Simulation summary

[band alignment in G0W0 (on r²SCAN's bands)] fluorite CaF2 (1 1 1) surface: IP (G0W0) = 11.32 eV, G0W0 electron affinity = -0.30 eV [experiment: CaF2 (Fm-3m): ionisation energy = 11.96 eV (printed as work function, Fermi energy plus half the gap)]
[band alignment in G0W0 (on r²SCAN's bands)] melilite-type Ca2MgSi2O7 (0 0 1) surface: IP (G0W0) = 6.02 eV, EA (G0W0, most stable surface) = -1.74 eV